Calculated properties

amorphous Ga₂O₃ network, reaction Ga-O + NH3 → Ga-NH2 + H-O of one molecule with one Ga-O bond, at one 2.01 Å bond picked as typical, with the attacked Ga bonded to 6 O, and the leaving O to 3 Ga at angles of 112° and 136° to the bond, at the transition state
functional: r²SCAN+rVV10
remark: a learned potential made the glass; other bonds change too; a higher saddle may lie on the way
leaving-group distance d(Ga–O_lg) at the attacked Ga: 2.74 Å
distance from the molecule-derived N to the attacked Ga site: 1.90 Å
N(molecule)–H(transferred) distance: 1.46 Å
internuclear distance r from the migrating H to the leaving-group O: 1.07 Å

amorphous InGaZnO₄ network, reaction Ga-O + H2O → Ga-OH + H-O of one molecule with one Ga-O bond, at one 1.91 Å bond picked for a low transition state, with the attacked Ga bonded to 5 O, and the leaving O to 2 Ga and 1 In at angles of 104° and 105° to the bond, in the product
functional: r²SCAN+rVV10
remark: a learned potential made the glass; other bonds change too
leaving-group distance d(Ga–O_lg) at the attacked Ga: 2.82 Å
distance from the molecule-derived O to the attacked Ga site: 2.12 Å
O(molecule)–H(transferred) distance: 1.51 Å
internuclear distance r from the migrating H to the leaving-group O: 1.02 Å